Computed values

Compound & Symmetry & Case & experiment & Theory & Result \\
\hline
Li2BaSiTe4 & I-42m & - & - & Boltzmann equation in r2SCAN & fraction of the phonon thermal conductivity carried by interband tunneling at 300 K (r2SCAN BTE) 3.74 %; highest-to-lowest directional ratio of lattice thermal conductivity κl at 300 K obtained by solving the BTE with r2SCAN force constants 1.31; minimum over directions of the lattice thermal conductivity κl at 300 K from r2SCAN Boltzmann transport 1.60 W/mK; average phonon linewidth-to-frequency ratio at 300 K from the Boltzmann transport equation with r2SCAN 2.55 %; average lattice thermal conductivity at 300 K from the Boltzmann transport equation with r2SCAN 1.93 W/mK \\
tetragonal dichromium boride(211) slab & - & NSP calculation & Cr2B (phase not stated): work function = 2.58 eV (298 K) & r2SCAN & workfunction 4.91 eV \\